Calculations on LiCuInGaTe4 (No. 82) with TPSS (remark: doubtful: it includes the strain energy of another functional's geometry) yield a ΔE_mix vs. I-4 Cu2InGaTe4 and I-4 Li2InGaTe4 of 9.053 meV per atom.